## low-density amorphous InGaZnO₄ (5.53 g/cm³), O atom (bonded to 2 Ga and 1 Zn; 2.49 Å from the defect) at interstitial H (charge -1; as H on metal; nearest metals Ga at 1.5 Å, Ga at 2.5 Å, Zn at 2.8 Å, Ga at 3.3 Å and Ga at 3.4 Å)
r²SCAN results
remark: not checked against measurements; a learned potential made the glass; usually not the lowest form at this charge; includes a lasting rearrangement of the glass; without the cell's charged background, about 0.2 eV higher per unit of positive charge; with the core hole its sign may differ
O 1s BE shift (initial state only) vs. mean O BE of the defect-free film: -0.09 eV
initial-state oxygen 1s core-electron binding energy minus that of the same atom without the defect: -0.02 eV